{"formula": "(2×1)-reconstructed Si(100) surface with each dimer atom capped by one Cl", "case": "surface Cl atom (bonded to Si; 0.2 Å below the adsorbate-free surface's top heavy atom) beside reacted Zr(NMe2)4 (split into C6H18ClN3Zr (with Cl from the slab, with no bond to the surface) and C2H6N (on Si)), θ = 0.85 nm⁻²", "xc": "r2SCAN+rVV10", "remark": "other products may be lower", "Cl–Si bond length [Å]": 2.07}